HSE06 gives threefold F beside Ti in polar HfO2 at Δμ(O) = −4.5 eV (remark: Fermi level 2 eV below the conduction edge) a formation energy of -1.45 eV.

r2SCAN (Freysoldt) gives fourfold-coordinated Cl adjacent to Ti and Mg in Y2O3 at Δμ(O) = −4 eV (remark: Fermi level 2 eV below the conduction edge) a formation energy of 0.290 eV.